Calculated properties

According to LDA, the point defect Lu_{Ir}× in pyrochlore Lu2Ir2O7 (supercell of 44 atoms) has a DOS within ~0.4 eV of EF of 0.442 states/eV per atom.
At the r2SCAN level, the point defect Ga_{Au} (site 3 of 3) in Pd2Au5Zn (Pbam) (substituted fraction x = 1/20) shows a substitutional energy of -0.83 eV.